interstitial B at the Σ11 (113)[1-10] symmetric tilt grain boundary in L12 Al3Sc, 1.81 solute atoms per nm² by r²SCAN → nearest-neighbor B-Al distance (shortest) 2.18 angstrom, nearest-neighbor B-Sc distance (shortest) 2.72 angstrom, B solute Bader net charge -3.75 e, segregation-induced normal expansion of the grain boundary, relative to the undecorated boundary -0.03 angstrom